Calculated properties

Si2CN4 (#41), point defect Gd_C by r2SCAN with HSE06 band edges (remark: a charge may not be stable; the host's gap may be too narrow; this method missed its lab check; 4f levels left out) → (+2/+1) defect level above the top of the valence band 1.66 eV, (+2/+1) defect level below the bottom of the conduction band 4.11 eV, (+1/0) defect level above the top of the valence band 1.78 eV, (+1/0) defect level below the bottom of the conduction band 3.99 eV
interstitial Ir in a-SiCN:H with 21 at.% H, cell average, taking the minimum-energy configuration from each cell by HSE06 on r2SCAN geometries (remark: not checked against measurements; the glass is a bond-switching model; the guest binds to a flaw of the glass in some cells; an electronic state is unsure) → (+3/+2) defect level above the top of the valence band 0.26 eV, (+2/+1) defect level above the top of the valence band 0.36 eV
an extra Rh atom in amorphous In2O3, mean over cells' lowest sites by DD-PBE0 on r2SCAN geometries (remark: not checked against measurements; a learned potential made the glass; charge or spin leaves the guest in some cells; an electronic state is unsure; a charge between them is left out, as it didn't stay on the guest) → (+3/-1) defect level above the top of the valence band 2.50 eV
quartz (SiO2) (#154), C_Si-H_i, spin magnetic moments of 1 and 0 μB in charge states 0 and -1, respectively, metastable in charge state -1 by HSE06 (remark: it has rearranged away from the named sites; one charge is never the lowest (negative U)) → (0/-1) defect level above the top of the valence band 6.18 eV, (0/-1) defect level below the bottom of the conduction band 1.64 eV
alpha-quartz GeO2 (P3121), vacancy of O, net spin 1 μB at charge +1 and 0 μB at charge 0, in a metastable form at charge +1 by HSE06 (remark: one charge is never the lowest (negative U)) → (+1/0) defect level above the top of the valence band 1.21 eV, (+1/0) defect level below the bottom of the conduction band 4.37 eV
diamond-cubic Ge, point defect Pd_Ge, spin-polarized, total moment 1 μB at charge state +1 and 0 μB at charge state 0 by r2SCAN (remark: the spin is unsure; one charge would lose its carrier to a band; this method missed its lab check) → (+1/0) defect level above the top of the valence band -0.02 eV, (+1/0) defect level below the bottom of the conduction band 0.46 eV
ferroelectric LiTaO3 (R3c), Bi on Li's site by DD-RSH-CAM (remark: spin-orbit coupling matters here, and is left out) → (+4/+2) defect level above the top of the valence band 2.61 eV, (+4/+2) defect level below the bottom of the conduction band 3.93 eV
4H-SiC, Sc_Si-v_Si, on two quasi-cubic Si lattice sites, total spin moment 1 μB in the 0 charge state and 2 μB in the -1 charge state by HSE06 (remark: the same atoms are lower as another defect; the spin is unsure; may be a broken-symmetry spin state) → (0/-1) defect level above the top of the valence band 1.17 eV, (0/-1) defect level below the bottom of the conduction band 1.97 eV
cubic BAs (F-43m), Ni on B's site, net spin 2 μB at charge -1 and 1 μB at charge -2 by HISS (remark: this method missed its lab check) → (-1/-2) defect level above the top of the valence band 1.78 eV, (-1/-2) defect level below the bottom of the conduction band 0.36 eV
diamond cubic Si (Fd-3m), B on Si's site next to Se on Si's site, net spin 0 μB at charge +1 and 1 μB at charge 0 by HSE06 → (+1/0) defect level above the top of the valence band 0.87 eV, (+1/0) defect level below the bottom of the conduction band 0.27 eV
ordered Mg0.5Zn0.5O (#26), point defect Gd_Zn, ordered phase of the alloy by HSE06 + a hydrogenic model with r2SCAN's band mass (remark: the host's gap may be too narrow; this method missed its lab check; 4f levels left out) → (+1/0) defect level above the top of the valence band 3.78 eV, (+1/0) defect level below the bottom of the conduction band 0.08 eV
ordered ZnSe0.25S0.75 (#215), point defect Gd_Zn, ordered phase of the alloy by DD-RSH-CAM (remark: the carriers may be the host's own; this method missed its lab check; 4f levels left out) → (+1/-1) defect level above the top of the valence band 3.51 eV, (+1/-1) defect level below the bottom of the conduction band 0.20 eV
antiferrodistortive SrTiO3, point defect v_Ti, spin magnetic moments of 0 and 1 μB in charge states 0 and -1, respectively, metastable in charge state 0 by DD-r2SCAN (remark: a lower electronic state was found; one charge is never the lowest (negative U); one charge would lose its carrier to a band; depends on the cell's size; the host itself traps this carrier about as well; may include a distortion of the host itself) → (0/-1) defect level above the top of the valence band -0.06 eV, (0/-1) defect level below the bottom of the conduction band 3.81 eV
B4 ZnO, N_O-v_Zn, spin magnetic moments of 0 and 1 μB in charge states +3 and +2, respectively, metastable in charge state +2 by r2SCAN (remark: it has rearranged away from the named sites; the same atoms are lower as another defect; one charge is never the lowest (negative U); this method missed its lab check) → (+3/+2) defect level above the top of the valence band 0.38 eV, (+3/+2) defect level below the bottom of the conduction band 0.88 eV
cubic Y2O3 (#206), point defect Bi_Y, Y site, CN = 6 (O), d_avg = 2.28 Å, M = 0 μB (q = 0), 1 μB (q = -1) by HSE06 (remark: one charge is never the lowest (negative U)) → (0/-1) defect level above the top of the valence band 4.77 eV, (0/-1) defect level below the bottom of the conduction band 0.89 eV
2H-MoSe2 (#194), point defect Ag_Mo by G₀W₀@r2SCAN + r2SCAN+rVV10 relaxation energies (remark: not converged with the cell's size; less sure for a partly filled d or f shell; not checked against measurements) → (+1/0) defect level above the top of the valence band 0.16 eV